Crystal & Space group & Case & Functional & Remark & Seebeck coefficient at 600 K (doping 1e+18 per cm³) [μV/K] & Seebeck coefficient at 600 K (doping 1e+19 per cm³) [μV/K] & Seebeck coefficient at 600 K (doping 1e+20 per cm³) [μV/K] & Seebeck coefficient at 600 K (doping 1e+21 per cm³) [μV/K] \\
\hline
Cu$_{2}$ZrTeSeS & C2/m, No. 12 & electrons & r²SCAN + SOC & The undoped crystal's own electrons and holes change the coefficient by 10 μV/K or more up to 10¹⁸ per cm³ at 300 K, up to 10¹⁹ at 600 K and up to 10²⁰ at 900 K, and the second set's often at heavier doping and lower temperature too. Those values, of which some even have their sign reversed, hang on the gap, and on giving electrons and holes the same relaxation time. r2SCAN usually makes a gap too narrow. HSE06 gives these bands a gap of 0.70 eV & 116 & -221 & -202 & -46 \\